Computed values

When the (100) facet of Ag$_8$Sn$_3$ (space group C2/m, no. 12) (film 4.5 angstroms in thickness) is calculated with TASK, the DOS near E$_F$ (about ±0.2 eV) is 0.354 states/eV per atom.
We ran GGA-PBEsol on the K2O4PtRb (100) surface (space group I-4m2, no. 119) (15.8 Å thin film) and found that its DOS near E$_F$ (about ±0.2 eV) is 1.498 states/eV per atom.